Simulation summary

HSE06-D3(BJ)//r2SCAN+rVV10 predicts that the reaction [C4H11O2Si]* + Ru(tmm)(CO)3 → [C4H11O2Si]Ru(tmm)(CO)2* + CO (Ru(tmm)(CO)3 = tricarbonyl(trimethylenemethane)ruthenium) at a full inhibitor layer of butyltrihydroxysilane (bound by Si(nBu)(OH)3 + H* → SiC4H11O2* + H2O; 2.8 per nm²) on amorphous SiO2 with 4.1 OH/nm² (1.45 nm² supercell) (remark: not checked against measurements; one patch of a glass that a learned potential made; the slab has a lower form) has a reaction energy (from the separated reactants to the adsorbed products) of 0.67 eV.
rev-vdW-DF2 predicts that MoOBr* dissociation to MoO* + Br* over the hexagonal MoSi2(10-11) surface with Si termination (remark: this method puts whole depositions too far uphill; the surface itself rearranges) has a reaction energy (each species adsorbed separately) of 0.31 eV.
rev-vdW-DF2 predicts that the reaction cod* + O* → cyclo[CH2CH2CHCHCH2CHCHCH]* + OH* on Cu(111) (cod: 1,5-cyclooctadiene) (remark: not checked against measurements) has a reaction energy (each species adsorbed separately) of -0.15 eV.
RPBE//rev-vdW-DF2 gives the reaction WF6* + B* → WF5* + BF* on W(110) (remark: this method puts whole depositions too far uphill; an adsorbed state has a lower form, perhaps behind a barrier) a reaction energy (each species adsorbed separately) of -2.09 eV.
optB88-vdW//rev-vdW-DF2 predicts that the carbon-depositing step CHCH(C)O* → CHCHO* + C* on the (211) face of rhodium (remark: not checked against measurements) has a reaction energy (each species adsorbed separately) of -0.89 eV.
HSE06-D3(BJ)//r2SCAN+rVV10 gives the reaction Hhfac → hfac* + H* (by O-H scission; Hhfac = hexafluoroacetylacetone (enol)) on amorphous Al2O3 with 7.2 OH per nm² (1.11 nm² cell) (remark: not checked against measurements; one patch of a glass that a learned potential made; the path is probably at a poor site; the slab has a lower form) a reaction energy (from the separated reactants to the adsorbed products) of -0.83 eV.
r2SCAN+rVV10//rev-vdW-DF2 gives the dissociation of adsorbed SiH2F into adsorbed SiHF and H on the Ni/Si-terminated NiSi(111) surface (remark: not checked against measurements) a reaction energy (each species adsorbed separately) of -0.66 eV.
optB88-vdW//r2SCAN+rVV10 predicts that the reaction Hf(MeCp)2Me(OMe) → C14H19HfO* + H* (by C-H scission; Hf(MeCp)2Me(OMe) = methoxo(methyl)bis(methylcyclopentadienyl)hafnium) at a full inhibitor layer of (dimethylamino)trimethylsilane (bound by SiMe3(NMe2) → SiC5H14N* + ½ H2; 1.9 per nm²), less one molecule per cell, on bare (0001) face of ruthenium (1.57 nm² supercell) (remark: not checked against measurements; other bonds change too; the inhibitors move aside, over an unknown barrier) has a reaction energy (from the separated reactants to the adsorbed products) of -2.30 eV.
optB88-vdW//r2SCAN+rVV10 predicts that the reaction O-H* + Hf(NMe2)4 → O-Hf(NMe2)3* + HNMe2 (Hf(NMe2)4 = tetrakis(dimethylamido)hafnium) at a full inhibitor layer of (diethylamino)trimethylsilane (bound by SiMe3(NEt2) + H* → SiC3H9* + C4H11N; 2.5 per nm²), less one molecule per cell, on amorphous HfO2 with 6.7 OH per nm² (1.19 nm² cell) (remark: not checked against measurements; one patch of a glass that a learned potential made) has a reaction energy (from the separated reactants to the adsorbed products) of -1.58 eV.
r2SCAN+rVV10//rev-vdW-DF2 predicts that the splitting of surface-bound MoBr into adsorbed molybdenum and bromine atoms on Mo(321) (remark: this method puts whole depositions too far uphill) has a reaction energy (each species adsorbed separately) of 0.02 eV.
HSE06-D3(BJ)//r2SCAN+rVV10 predicts that the etch step *Zn + *OH + HBr(g) → *Zn-Br + H2O(g) (HBr turning OH into H2O, with its Br going to Zn; once the site has reacted with 1 HBr) on bare a-InGaZnO4 slab (1.16 nm² surface cell) (remark: not checked against measurements; one patch of a glass that a learned potential made) has a reaction energy (from the separated reactants to the separated products) of 0.28 eV.
r2SCAN+rVV10//rev-vdW-DF2 gives the reaction between adsorbed Al(N(CH3)2)2 and adsorbed RuF5 yielding Al(N(CH3)2)2F and RuF4 adsorbates on aluminum-terminated RuAl(100) (remark: this method puts whole depositions too far uphill) a reaction energy (each species adsorbed separately) of -2.99 eV.
optB88-vdW//rev-vdW-DF2 predicts that the surface reaction MoO2NCl(ads) → MoO2Cl(ads) + N(ads) on the Mo/N termination of β-Mo2N(001) (remark: this method puts whole depositions too far uphill) has a reaction energy (each species adsorbed separately) of -0.29 eV.
optB88-vdW//rev-vdW-DF2 predicts that the reaction SiCl* → Cl* + Si* on Si-terminated HfSi(210) (axes b < c < a) (remark: not checked against measurements) has a reaction energy (each species adsorbed separately) of -0.44 eV.
HSE06-D3(BJ)//r2SCAN+rVV10 predicts that the reaction OH* + Hacac → acac* + H2O (Hacac = acetylacetone (enol)) on a-WO3 surface (4.1 OH nm⁻²) representing the native oxide of tungsten (1.46 nm² supercell) (remark: not checked against measurements; one patch of a glass that a learned potential made; other bonds change too) has a reaction energy (from the separated reactants to the adsorbed products) of -0.23 eV, a reaction energy (from the separated reactants to the separated products) of 0.09 eV and a desorption energy of the gaseous product of 0.33 eV.
optB88-vdW//r2SCAN+rVV10 predicts that the reaction Mo(NtBu)2(NMe2)2 → Mo(NtBu)2(NMe2)* + NMe2* (Mo(NtBu)2(NMe2)2 = bis(tert-butylimido)bis(dimethylamido)molybdenum) at a full inhibitor layer of acetic acid (bound by AcOH → C2H3O2* + ½ H2; 5.6 per nm²) on clean TiN(100) (1.78 nm² supercell) (remark: not checked against measurements; a surface atom is drawn up, over an unknown barrier; the inhibitors move aside, over an unknown barrier) has a reaction energy (from the separated reactants to the adsorbed products) of 2.54 eV.
RPBE//rev-vdW-DF2 gives the reaction AlH3I* + Cu* → AlH2I* + CuH* on Al-terminated θ-CuAl2(001) (remark: this method puts whole depositions too far uphill; the surface itself rearranges) a reaction energy (each species adsorbed separately) of -0.06 eV.
optB88-vdW//rev-vdW-DF2 predicts that splitting of chemisorbed SiBr2Cl2 into adsorbed SiBrCl2 and a bromine adatom on Si-terminated WSi2(112) with the tetragonal structure (remark: not checked against measurements) has a reaction energy (each species adsorbed separately) of -1.62 eV.
r2SCAN+rVV10//rev-vdW-DF2 predicts that the surface reaction NH3* + O* → NH2* + OH* on the Al-terminated Al3Ta(110) surface (remark: not checked against measurements) has a reaction energy (each species adsorbed separately) of -0.25 eV.
optB88-vdW//rev-vdW-DF2 predicts that the formation of SiH3SiH2* and SiH2* from SiH3SiH2SiH2* on (021)-oriented C49-TiSi2 with silicon termination (axis convention a < c < b) (remark: not checked against measurements) has a reaction energy (each species adsorbed separately) of -0.27 eV.
optB88-vdW//rev-vdW-DF2 gives the surface reaction CH3N(C)CH2CNCH3_ads → CH3N(C)CH2CNCH2_ads + H_ads on single-crystal Ni(111) (remark: not checked against measurements) a reaction energy (each species adsorbed separately) of 0.51 eV.
RPBE//rev-vdW-DF2 predicts that the surface reaction AlI* ⟶ Al* + I* on the Al/Ir-terminated IrAl(110) slab (remark: this method puts whole depositions too far uphill) has a reaction energy (each species adsorbed separately) of 0.63 eV.
r2SCAN on r2SCAN+rVV10 geometries gives the reaction Al-N + HF → Al-F + H-N of one molecule with one Al-N bond in amorphous phase of AlN (reaction at one typical 1.99 Å bond, where the attacked Al has 4 N ligands and the departing N binds 4 Al at 102°, 103° and 126° to that bond) (remark: the same calculation in r2SCAN+rVV10 missed its lab check on reaction energies; a learned potential made the glass; other bonds change too; the search is unsure in glasses with a metal; the molecule falls apart with no barrier) a reaction energy (from the free gas and the empty glass, negative if favourable) of -0.40 eV.
r2SCAN+rVV10//rev-vdW-DF2 predicts that CH3CH2CH3* -> CH3CH2CH2* + H* on γ-TiAl(110) with Al termination (remark: not checked against measurements; the slab's lower magnetic state isn't used) has a reaction energy (each species adsorbed separately) of 0.20 eV.
rev-vdW-DF2 predicts that the reaction Al(CH3CH(CH2)CH3)2(Cp)* → Al(CH3CH(CH2)CH3)2* + (Cp)* on Al/Sc-terminated Al3Sc(111) (remark: this method puts whole depositions too far uphill) has a reaction energy (each species adsorbed separately) of -1.20 eV.
r2SCAN+rVV10//rev-vdW-DF2 predicts that the reaction Ru(CH3C(CH2)C(CH2)CH2)(CO)3* → Ru(CO)3* + CH3C(CH2)C(CH2)CH2* on Ru/Si-terminated CsCl-type RuSi(110) (remark: this method puts whole depositions too far uphill) has a reaction energy (each species adsorbed separately) of -0.03 eV.
optB88-vdW//rev-vdW-DF2 predicts that the dissociation of adsorbed Zn(C2H5) into adsorbed Zn and C2H5 on the Ir(111) surface (remark: this method puts whole depositions too far uphill) has a reaction energy (each species adsorbed separately) of -0.20 eV.
rev-vdW-DF2//r2SCAN+rVV10 gives the reaction AsH3(g) → AsH2* + H* (dissociative adsorption) at the two atoms of one dimer (bare As and bare As) on clean GaAs(001) beta2(2x4) (dimer of the uppermost layer, lateral cell area of 2.55 nm²) (remark: not checked against measurements) a reaction energy (from the separated reactants to the product) of 1.08 eV.
optB88-vdW//r2SCAN+rVV10 predicts that the reaction SiMe2(NMe2)2 → SiMe2(NMe2)* + NMe2* (SiMe2(NMe2)2 = bis(dimethylamino)dimethylsilane) on model native oxide of Mo: a-MoO3, 4.1 OH nm⁻² (1.46 nm² supercell) (remark: not checked against measurements; one patch of a glass that a learned potential made) has a reaction energy (from the separated reactants to the adsorbed products) of -1.71 eV.
optB88-vdW//rev-vdW-DF2 predicts that the reaction N2* → 2 N* on Al/Ni-terminated NiAl(110) (remark: not checked against measurements) has a reaction energy (each species adsorbed separately) of -0.76 eV.
optB88-vdW//rev-vdW-DF2 gives NiCl* + H* → Ni* + HCl* on the silicon-terminated (111) surface of NiSi2 (remark: this method puts whole depositions too far uphill) a reaction energy (each species adsorbed separately) of 1.20 eV.
RPBE//rev-vdW-DF2 gives the RhSi(011) surface process RhCl(CO)2* + H* → Rh(CO)2* + HCl* (terminating layer Si, MnP-type crystal, axis order b < a < c) (remark: this method puts whole depositions too far uphill) a reaction energy (each species adsorbed separately) of 0.39 eV.